First-principles data

compound, case, method, remark, piezoelectric tensor element e33 [C m⁻²], piezoelectric tensor element e31 [C m⁻²], piezoelectric tensor element e32 [C m⁻²], piezoelectric tensor element e15 [C m⁻²], piezoelectric tensor element e24 [C m⁻²]
polar orthorhombic (Pca21) ZrO2 with Al on 3.12% of the cation sites and F on 1.56% of the anion sites, "stress-free, one quasi-random Zr31AlO63F cell, single domain, axis 1 the long one and 3 along the polarization as counted from fluorite", r2SCAN, not checked against measurements, -1.48, -2.16, -1.93, -0.38, 0.71